Task: estimate the r2SCAN+D3(BJ) result for Br(Se) (site 5 of 7) in Hf3Se7TeZr (P3m1) (substituted fraction x = 1/21).
Answer: average DOS within approximately ±0.4 eV of the Fermi level 0.245 states/eV per atom

Task: estimate the DFT (r2SCAN) result for B6LuMgSc (P-6m2).
Answer: average DOS within approximately ±0.4 eV of the Fermi level 0.217 states/eV per atom, G_H 175.3 GPa, E_VRH 395.1 GPa, formation energy referenced to the P6/mmm phases of MgSc2B6 and MgLu2B6 3.409 meV atom⁻¹, Hill-averaged Poisson ratio 0.127 and longitudinal wave velocity of the polycrystalline aggregate 8.600 km s⁻¹

Q: What does hybrid DFT (HSE06) give for neutral Pt(Ni) (site 1 of 2) in GeNi6Pt (P-6m2) (supercell size: 24 atoms) (remark: doubtful: the cells may be in different spin or electronic states, so their differences needn't come from the stated change)?
A: The average DOS within approximately ±0.4 eV of the Fermi level is 0.330 states/eV per atom, the degree of spin polarisation around E_F is -24.45 %, the total magnetic moment per cell is 13.22 μ_B and the maximum site-projected spin moment is 0.854 μ_B.

Task: estimate the DFT (r2SCAN) result for C(B) (3-fold site) in B4Ti3 (C2/m) (substituted fraction x = 1/20).
Answer: average DOS within approximately ±0.4 eV of the Fermi level 0.343 states/eV per atom

Task: estimate the DFT-LDA result for SSc2Zr (C2/m).
Answer: average DOS within approximately ±0.4 eV of the Fermi level 1.097 states/eV per atom

Q: What does DFT-LDA give for neutral Sr(Zn) in PtSrZn (P4/nmm) (supercell size: 24 atoms)?
A: The average DOS within approximately ±0.4 eV of the Fermi level is 0.375 states/eV per atom.

Task: estimate the r2SCAN+SOC result for neutral V(Hf) (site 2 of 4) in Hf4N8Nb3Ta (Pm) (supercell size: 32 atoms).
Answer: average DOS within approximately ±0.4 eV of the Fermi level 0.329 states/eV per atom

Task: estimate the DFT (r2SCAN) result for neutral V(Ir) in B2Ir2Sr (Fddd) (supercell size: 30 atoms).
Answer: average DOS within approximately ±0.4 eV of the Fermi level 0.226 states/eV per atom

Task: estimate the DFT (r2SCAN) result for AuPd5Pt2 (I4/mmm).
Answer: average DOS within approximately ±0.4 eV of the Fermi level 1.419 states/eV per atom

Task: estimate the N12 result for Zn(Mg) (next to 3 Ni and 5 Rh) in Mg4NiRh3 (R-3m) (substituted fraction x = 1/16).
Answer: average DOS within approximately ±0.4 eV of the Fermi level 0.597 states/eV per atom

Q: What does TASK give for Al4Ca2InPt3 (P-4m2)?
A: The average DOS within approximately ±0.4 eV of the Fermi level is 0.399 states/eV per atom.

Q: What does hybrid DFT (HSE06) give for C6MoSi4Zr (Pmm2)?
A: The average DOS within approximately ±0.4 eV of the Fermi level is 0.125 states/eV per atom.

Task: estimate the DFT (r2SCAN) result for neutral V(O) (3-fold site) in O8Rb (C2/m) (supercell size: 36 atoms) (remark: doubtful: the average over energy may be far from the value at the Fermi level itself, and can even change the other way).
Answer: average DOS within approximately ±0.4 eV of the Fermi level 0.383 states/eV per atom

Q: What does optB86b-vdW give for Cr5MnSi2 (P-4m2)?
A: The average DOS within approximately ±0.4 eV of the Fermi level is 0.783 states/eV per atom.

Task: estimate the DFT-LDA result for neutral Zn(Sn) in CuPtSn2Zn3 (P6_3/mmc) (supercell size: 42 atoms).
Answer: average DOS within approximately ±0.4 eV of the Fermi level 0.259 states/eV per atom

Q: What does DFT (r2SCAN) give for Sn substituting for P (8-fold site) in WP2 (C2/m) (1 in 24)?
A: The average DOS within approximately ±0.4 eV of the Fermi level is 0.314 states/eV per atom.

Task: estimate the DFT (r2SCAN) result for CoTi2Zn (P4/mmm).
Answer: average DOS within approximately ±0.4 eV of the Fermi level 1.000 states/eV per atom

Task: estimate the DFT (r2SCAN) result for neutral Pt(Te) (site 1 of 2) in Pt5Se8Te2 (P3m1) (supercell size: 45 atoms).
Answer: average DOS within approximately ±0.4 eV of the Fermi level 0.239 states/eV per atom

Task: estimate the DFT (r2SCAN) result for Rh(Pt) in orthorhombic PtSi (Rh doping level: 12.5%).
Answer: average DOS within approximately ±0.4 eV of the Fermi level 0.217 states/eV per atom

Task: estimate the SOGGA result for Lu(Ti) in RhTi2 (I4/mmm) (substituted fraction x = 1/18).
Answer: average DOS within approximately ±0.4 eV of the Fermi level 0.714 states/eV per atom

Q: What does DFT (r2SCAN) give for Pb substituting for Mg (site 5 of 7) in Mg14ZrAl (Amm2) (1 in 28)?
A: The average DOS within approximately ±0.4 eV of the Fermi level is 0.450 states/eV per atom.

Q: What does BLYP give for Br(S) in STi (P-6m2) (substituted fraction x = 1/18)?
A: The average DOS within approximately ±0.4 eV of the Fermi level is 0.403 states/eV per atom.

Task: estimate the hybrid DFT (HSE06) result for Al(Ga) in GaInMg14 (P4/mmm) (substituted fraction x = 1/4) (remark: doubtful).
Answer: average DOS within approximately ±0.4 eV of the Fermi level 0.336 states/eV per atom

Q: What does r2SCAN+SOC give for Hg(In) (10-fold site) in In3Zn2 (P6_3/mmc) (substituted fraction x = 1/18)?
A: The average DOS within approximately ±0.4 eV of the Fermi level is 0.352 states/eV per atom.